Calculated properties

Within DFT (r2SCAN), neutral Li at an interstitial site (Li_i) in Si-I (54 atoms per supercell) is found to have a maximum host-atom displacement of 0.076 Å.

Measurements on HfSi2 (Cmcm) find a work function of 4.51 eV (298 K). the (100) orthorhombic HfSi2 surface (space group Fddd) (3.8 Å thick film) was studied in DFT (PBEsol), where its electron work function equals 3.8 eV.

An As-on-Se substitution (AsSe) (site 3 of 4) in orthorhombic TaNbW2Se8 (space group Pmm2) (sublattice concentration 1/16) was studied in PBE+D3(BJ), where its DOS near EF (about ±0.4 eV) equals 0.418 states/eV per atom.

Within DFT (PBE), the (100) surface of LiC (space group Immm) (7.3 Å film) is found to have an electron affinity (EA) of 2.6 eV.

Within DFT (PBE), monoclinic Ga2Al2NAs2P (space group Cm) is found to have an energy of mixing ΔE_mix (reference states: Ga2Al2NP3 and Ga2Al2NAs3, both in space group Cm) of 22.46 meV per atom.

the (11-20) trigonal InGaNAs surface (space group P3m1) (5.6 Å thick film) was studied in DFT (PBEsol), where its computed VBM–CBM gap equals 0.5 eV.

Within DFT-LDA, a nanosheet of tetragonal PbZnO2 (space group P4mm) (1L) is found to have a cleavage energy Ecl of 0.5 J/m^2.

A sheet of In3GaSe4 (space group Pm) (1 layer) was studied in PBE+D3(BJ) (remark: doubtful), where its ionization potential (IP) equals 6.0 eV.

Within SCAN, Ge substituting for Si (site 2 of 3) in SnSi3C4 (space group P3m1) (1 in 12) (remark: doubtful: it includes the strain energy of another functional's geometry) is found to have an energy of substitution of 1.3 eV.

monoclinic HfZrS2Se2 (space group C2) was studied in DFT (PBEsol), where its formation energy per atom equals -1.1 eV/atom.

Within DFT (PBEsol), PdCd3 (space group Pm-3m) is found to have a mean Fermi velocity ⟨vF⟩ of 11.72 10⁵ m/s.

Within DFT-LDA, a sheet of Ge2Sb2Se5 (space group P-3m1) (1 layer) (remark: doubtful: it includes the strain energy of another functional's geometry) is found to have a formation energy per atom of -0.2 eV/atom.